Simulation summary

Calculations on monoclinic CoGe [C2/m] with TASK (remark: not checked against measurements) yield a ballistic conductance per unit area across the (001) plane of 0.433 ×10¹⁵ S/m², a ballistic conductance per unit area across the (100) plane of 0.344 ×10¹⁵ S/m², a ballistic conductance per unit area across the (010) plane of 0.945 ×10¹⁵ S/m², a ballistic conductance per unit area across the (110) plane of 0.906 ×10¹⁵ S/m², a ballistic conductance per unit area across the (101) plane of 0.419 ×10¹⁵ S/m² and a ballistic conductance per unit area across the (011) plane of 0.834 ×10¹⁵ S/m².
With r²SCAN, we obtain for rock salt AlN with Be on 25% of the cation sites and Ti on 25% of the cation sites (stress-free, one quasi-random Al24Be12Ti12N48 cell) (remark: the same calculation in r2SCAN+rVV10 missed its lab check) an energy relative to the wurtzite phase of 234.2 meV per formula unit.
With ωB97M-V//r2SCAN+rVV10, we obtain for the reaction Sc* + 3 F* + SiI4(g) → Sc vacancy + ScF2I(g) + SiFI3(g) at a top Sc atom (originally bonded to 6 F) on ScF3 (100) facet at its site of sixfold coordination (1.62 nm² slab cell) (remark: r2SCAN+rVV10 missed its lab check on which materials etch; includes a rearrangement of the surface; the vacancy's form may be peculiar to r2SCAN+rVV10) a ΔE_overall per atom removed of 4.19 eV.
Calculations on a B–vacancy defect pair (B(Al)–V(N)) in aluminium nitride (spin magnetic moments of 1 and 0 μB in charge states -2 and -3, respectively, metastable in charge state -2) with HSE06 (remark: it has rearranged away from the named sites; one charge is never the lowest (negative U); the same atoms are lower as another defect; such barriers missed their lab check, and real ones can be far lower) yield a classical electron-capture energy barrier from the crossing of the configuration-coordinate curves, initial charge -2 of 0.02 eV and a Marcus barrier height for electron trapping at the defect with charge -2 of 0.02 eV.
Calculations on the protolytic elimination of HBr from NbBr5 + H2O2 to form Nb(OOH)Br4 in the gas phase with ωB97X-D3(BJ) yield a Nb-O distance (new bond, first product) of 1.95 angstrom, a Mayer bond order between the newly bonded Nb and O atoms in the first product of 1.34, a net atomic charge of Nb in the first product by Hirshfeld partitioning of 0.65 e, a newly formed H–Br bond distance in product 2 of 1.42 angstrom and a Mayer bond index for the H-Br bond formed in the second product of 0.99.
With harmonic transition-state theory on r2SCAN+rVV10//rev-vdW-DF2, we obtain for H2* → 2 H* on Si-terminated TaSi2(10-12) at 9.2 Cl nm⁻² precoverage (slab cell with a surface area of 1.53 nm²) (remark: the same calculation in rev-vdW-DF2 missed its lab check on clean surfaces' barriers; the layer has a lower arrangement that the search missed; the surface itself rearranges; counts from the reactant's rearranged layer; the top may be too high, as its layer is in a higher form than the reactant's; may include a further rebuilding of the surface; the layer is metastable; getting through the layer probably has a higher barrier) a log10(reaction probability per collision from the gas) at 300 °C, site blocking by the layer ignored of -4.8.
With ωB97M-V//ωB97X-D3(BJ), we obtain for gaseous Ni(OH)(dmap) (name: (1-dimethylamino-2-propoxo)(hydroxo)nickel) (remark: not checked against measurements) an IP_ad of 8.12 eV, a vertical electron affinity (VEA) of 0.22 eV, an adiabatic electron affinity of 0.59 eV and a vertical detachment energy of the anion of 1.02 eV.
With detailed balance with unit sticking on RPBE//rev-vdW-DF2, we obtain for AlHF2(ads) on RuAl(110) with Al/Ru termination (remark: the same calculation in rev-vdW-DF2 missed its lab check on binding energies) a base-10 logarithm of the desorption rate constant in s⁻¹ at 200 °C of -4.7, a base-10 logarithm of the desorption rate constant in s⁻¹ at 300 °C of -1.0 and a base-10 logarithm of the desorption rate constant in s⁻¹ at 400 °C of 1.6.
With r2SCAN+rVV10, we obtain for the reaction O-H* + O-GeMe3* → (O)2GeMe2* + CH4 (later ligand exchange; following O-H* + GeMe4 → O-GeMe3* + CH4; the grafted Ge is bonded to one O of the surface) on SiO2 (amorphous, OH coverage 4.1 nm⁻²) (A_cell = 1.45 nm²) (remark: one patch of a glass that a learned potential made) a d(Ge–O) of the new bond in the product of 1.83 angstrom.
Calculations on gaseous CuI (name: copper monoiodide) with binary-encounter-Bethe (BEB) theory on G0W0 levels//ωB97X-D3(BJ) (remark: not checked against measurements) yield a Maxwellian EII rate coefficient at kT_e = 2 eV of 5.4e-16 m³/s, a Maxwellian EII rate coefficient at kT_e = 3 eV of 3.4e-15 m³/s, a Maxwellian EII rate coefficient at kT_e = 5 eV of 1.7e-14 m³/s and a Maxwellian EII rate coefficient at kT_e = 10 eV of 7.3e-14 m³/s.
Calculations on a Ge–Hf defect pair (Ge(La)–Hf(La)) in hexagonal lanthanum(III) oxide [#164] (in the q = +2 charge state) with r²SCAN (remark: such values missed their lab check) yield an initial-state O 1s core-level shift (CLS) in binding energy vs. pristine bulk, mean over 2 atoms 4.4 Å from the defect centre of -0.20 eV and an O 1s initial-state CLS (binding-energy scale, perfect-crystal reference) of one atom at a distance of 5.2 Å from the defect centre of -0.20 eV.
Calculations on Sn migration by the vacancy mechanism in TaN [P-6m2] (on N's site, paired with a vacancy of N) with optB86b-vdW on r2SCAN geometries (remark: not checked against measurements; may not be converged with the cell's size; a structure wasn't relaxed in its final electronic state) yield a binding energy of the solute–vacancy pair (positive values mean binding) of 0.65 eV.
Calculations on a N–H defect pair (N(O)–H(i)) in cubic scandium(III) oxide (energetically preferred configuration in each charge state) with DD-r2SCAN (remark: the pair may not be bound; not checked against measurements) yield a min eig(Pij), elastic dipole tensor, q = -2, EF − E_VBM = 0 (positive for expansion) of 6.4 eV, a middle principal elastic dipole moment at charge -2, Fermi level at VBM (sign convention: positive expands the crystal) of 9.5 eV and a maximum eigenvalue of the elastic dipole tensor Pij for q = -2 and EF = E_VBM (positive = expansive) of 10.9 eV.
Calculations on the etch step (*NH)(*O)Si(OH)2 + H2O(g) → (*O)Si(OH)3 + *NH2 (H2O breaking the Si-N back bond, with a neighbouring group of the surface as the proton's relay; once the site has reacted with 1 H2O) on amorphous Si2N2O with NH2, OH and NH surface densities of 1.7, 3.4 and 3.4 nm⁻², respectively (initial coordination shell of the reacting Si: 3 O at 1.62, 1.63 and 1.66 Å plus 1 N at 1.71 Å, scissile bond 1.71 Å, supercell area 1.18 nm²) with r2SCAN+rVV10 (remark: this method missed its lab check on barriers; its edge-sharing tetrahedra may be unusually reactive; one patch of a glass that a learned potential made; one site of one small amorphous model; the surface is metastable, as it has a lower form) yield an activation energy from the adsorbed state of 2.29 eV, a ΔE‡ measured from the separated reactants of 1.54 eV and an energy barrier for the reverse reaction of 0.68 eV.
Calculations on one B atom on free-standing monolayer 1H-MoS2 with two S vacancies, one in each face and as close as they can be (at its landing site) with r2SCAN+rVV10 yield a highest harmonic vibrational frequency of the guest (sheet fixed) of 653 cm⁻¹, a frozen-sheet ν̃_harm of the 2nd highest guest mode of 539 cm⁻¹ and a 3rd largest harmonic wavenumber from the guest-only partial Hessian (sheet fixed) of 464 cm⁻¹.
Calculations on Cu segregated at the Σ5 (310)[001] symmetric tilt grain boundary in bcc Ta (1.04 nm² per solute atom) with RPBE (remark: the same calculation in r2SCAN missed its lab check) yield a solute segregation energy to the lowest-energy site from a substitutional site in bulk Ta (negative if bound) of -0.73 eV.
With r²SCAN, we obtain for a Ga atom (with a share of the trapped electrons; neighbours O at 1.83, 1.84 and 1.92 Å; nearest metal In at 2.54 Å; 3.7 Å from the defect) at interstitial H (charge -1; as a hydroxyl; nearest metals Ga at 2.4 Å, Ga at 2.4 Å, Ga at 2.5 Å, In at 2.6 Å and Ga at 3.1 Å) in non-crystalline In-Ga oxide of metal composition In:Ga = 1:2 (remark: a learned potential made the glass; metals trap two of the electrons, and in HSE06 such forms are almost never as stable as charge +1; includes a lasting rearrangement of the glass) a sphere-projected s population difference for the same atom (defective minus defect-free) of 0.06.
Calculations on the reaction Mo(N(CH3)2)4* → Mo(N(CH3)2)3* + N(CH3)2* on Si-terminated tetragonal MoSi2(112) precovered with 4.8 H per nm² (slab cell with a surface area of 1.65 nm²) with rev-vdW-DF2 (remark: the saddle has no imaginary mode on a rigid slab; the surface itself rearranges) yield a Mo-N bond length in the transition state (breaking bond) of 4.01 angstrom, a q_Bader(ads) at the TS of -0.63 e and a ZPE(TS) − ZPE(reactant state) of -0.07 eV.
With HSE06 on r2SCAN geometries, we obtain for an O atom (neighbours Ga at 1.85 Å (which has 4 O), In at 2.20 Å (4 O), In at 2.22 Å (5 O), In at 2.32 Å (4 O); 2.76 Å from the defect) at an O vacancy with one H 3.1 Å away (charge 0; as H on metal; the missing O was bonded to 1 In, 1 Ga and 1 Zn; the metals nearest to the vacant site are In at 1.7 Å, Zn at 2.2 Å, Zn at 3.2 Å, In at 3.4 Å and Ga at 3.4 Å) in low-density amorphous structure of InGaZnO4 at 4.75 grams per cubic centimetre (remark: a learned potential made the glass; this form is never the stable one in HSE06) a s-channel spin population in the atom's projector augmented-wave sphere of 0.006 electrons and a p contribution to the atom's net spin in its projector augmented-wave (PAW) sphere of 0.042 electrons.
Calculations on one impact of a neutral 25 eV Xe atom on clean (110)-oriented molybdenum surface (normally incident on a substrate at 0 K, aimed 0.1 Å off the outermost molybdenum atom, along a line 0.10 Å from top-layer molybdenum and 1.47 Å from molybdenum 2.1 Å beneath the top, depths from the outermost substrate atom, negative on the vacuum side) with r2SCAN molecular dynamics (remark: one trajectory, not a mean) yield a depth z of the projectile 84.9 fs into the simulation of -1.38 angstrom, a depth z of the projectile 128.6 fs into the simulation of -1.35 angstrom, a depth z of the projectile 211.8 fs into the simulation of -1.61 angstrom, a depth z of the projectile 294.2 fs into the simulation of -2.27 angstrom, a depth z of the projectile 358.3 fs into the simulation of -3.46 angstrom and a depth z of the projectile 407.1 fs into the simulation of -4.64 angstrom.
Calculations on a Si–vacancy defect pair (Si(Ga)–V(Ga)) in gallium(III) arsenide (charge -2, Cs symmetry, local vibrational mode: the highest of 3) with PBEsol at r2SCAN's lattice yield a harmonic vibrational frequency (64-site supercell, single k-point) of 387 cm⁻¹.
With LDA on r2SCAN+rVV10 geometries, we obtain for an MFM capacitor at V = 0 (film: Pca21 ZrO2 (111), both electrodes: Ru (0001)) (6 cation planes thick, hcp Ru strained to fit the film, abrupt single-domain model, polarization counted from cubic fluorite, polarized from bottom to top, with one O vacancy just under cation plane 2 from the bottom (by its place in the cubic fluorite), on a site that is threefold in the bulk, one per 46 Å², neutral cell) (remark: not checked against measurements; includes a local reversal of the film's polarization; the defect may be spread over several sites; includes a slide or shear of the stack) an uncorrected E_form per vacancy with μ set by O2 at 0 K of 5.03 eV.
Calculations on Ta replacing Al (Ta(Al)) in ordered Ga0.5Al0.5Sb [#115] (ordered alloy) with r2SCAN+rVV10 with HSE06 band edges (remark: such peaks were too low in GaN) yield a PL peak position for radiative electron capture by the +1 charge state of 0.74 eV.
Calculations on a C atom (bonded to 3 H and Al; one of 2 alike) of intact adsorbed AlMe2Cl on β-Si3N4(0001) slab terminated by 6.0 OH and 6.0 NH per square nanometer of surface (coverage 0.67 × 10¹⁴ cm⁻²) with r2SCAN on r2SCAN+rVV10 geometries (remark: the surface is metastable, as it has a lower form; a bond of the surface opens) yield an atoms-in-molecules (AIM) charge on C in the ground state of -0.68 e, a Bader charge on C in the core-hole state, including the charge of the hole of -1.37 e, an adsorbate's uptake of Bader electrons in response to core ionisation (overstates the charge transfer) of 0.07 and a difference between the highest and lowest initial-state C 1s shifts of like atoms of 0.05 eV.